| formula | symmetry | functional | result |
|---|---|---|---|
| K₂CaSnTe₄ | No. 121 | r2SCAN+rVV10 | crystallographic density D_x 4.41 g/cm³; ΔE vs. competing phases 31 meV atom⁻¹; cohesive energy per atom 3.26 eV per atom |
| CaPb₂O₃ | No. 71 | HSE06 hybrid DFT | calculated smallest valence-to-conduction band separation at the same k-point 1.47 eV |